Simulation summary

| formula | space group | case | measured | theory | remark | result |
|---|---|---|---|---|---|---|
| Zn(OH)2·H2O | R3, #146 | - | - | r²SCAN | - | electronic part of the relative permittivity at the r²SCAN level 2.32 |
| BaCa(O2)2 | P-1 | - | - | r²SCAN | - | calculated band gap Eg 3.1 eV |
| Cr2Ni2Ge2O9 | P-3c1, #165 | temperature: 300, mass of: Cr, mass: 27.0 | - | Boltzmann equation in r2SCAN+U, with Cr's mass set to 27 | without scattering by spins | b-axis lattice thermal conductivity κl at T = 300 K from Boltzmann transport theory in r2SCAN+U, with one element assigned a different mass 18.93 W/m-K; r²SCAN+U Boltzmann transport lattice thermal conductivity κ_lat along c at 300 K with one element assigned a different mass 21.37 W/m-K |
| Y2CaTe3 | Immm, #71 | - | - | r²SCAN | - | plasma energy (minimum over polarisation directions) 3.70 eV; ratio of the two largest principal plasma energies (smaller/larger) 0.99; solar absorption efficiency of a flat surface 54 %; visible light transmission (VLT) at 200 nm film thickness 8 %; localized surface plasmon resonance quality factor −ε1/ε2 at 555 nm 0.00; optical reflectivity at a wavelength of 555 nm 9 % |
| delafossite CoCuO2 | - | temperature: 300 | - | Boltzmann equation in r2SCAN+U | - | average lattice thermal conductivity at 300 K (r2SCAN+U) 118.0 W/m-K; r2SCAN+U BTE phonon thermal conductivity κph in the direction of poorest heat conduction at 300 K 114.50 W/m-K; lattice thermal conductivity anisotropy κ_max/κ_min at 300 K (r2SCAN+U, BTE) 1.05; average frequency-normalised phonon broadening at 300 K from r2SCAN+U Boltzmann transport calculations 1.93 %; coherence fraction κC/κL at 300 K (r2SCAN+U, BTE) 0.07 % |
| In2Ba3Te4 | P-3m1, #164 | carriers: holes, per-atom: 0.05 | - | r²SCAN | - | r2SCAN-calculated critical temperature for superconductivity at a hole doping level of 0.05 per atom 2.1 K; Tc (anisotropic, r2SCAN, 0.05 holes/atom) 2.1 K; electron-phonon coupling strength calculated with r2SCAN at a hole concentration of 0.05 per atom 0.77; logarithmic average frequency of the Eliashberg function α²F(ω) from r2SCAN with 0.05 doped holes per atom 4.5 meV |
| cubic zirconium nitride | - | - | superconducting temperature 10.7 K (B1, NaCl type) | anisotropic Eliashberg theory in PBEsol | - | superconducting transition temperature from anisotropic Eliashberg theory 8.9 K |
| Na8SrCaFe6P8O32 | P-1, #2 | - | - | r2SCAN+U | - | calculated band gap Eg 3.4 eV |
| TiWRe2 | Fm-3m | - | - | r2SCAN, for the best-conducting or the mean polarisation | above a zero of ε1 at 0.65 eV that is too damped to count | energy ħω_pl of the lowest plasma resonance (highest-conductivity or mean polarisation) 16.11 eV |
| Bi4SrSi3O13 | P6_3, #173 | temperature: 300 | - | Boltzmann equation in r2SCAN | - | mean κ_lat at T = 300 K obtained by solving the phonon Boltzmann equation with r2SCAN force constants 0.93 W/m-K; lattice thermal conductivity along the least conductive direction at 300 K (BTE, r2SCAN) 0.81 W/m-K; ratio of κL in the most conductive direction to that in the least conductive at 300 K (Boltzmann transport, r²SCAN) 1.24; average frequency-normalised phonon broadening at 300 K at the r2SCAN level 7.7 %; off-diagonal share of κ_lat at 300 K with the r2SCAN meta-GGA 67 % |
| TaAlN2 | P6_3/mmc, #194 | - | - | r²SCAN | - | modulus of elasticity in shear 252 GPa; Young's modulus (Y) 598 GPa |
| GaAsHBr | P3m1 | - | - | HSE06+D3 | - | formation energy -0.4 eV atom⁻¹ |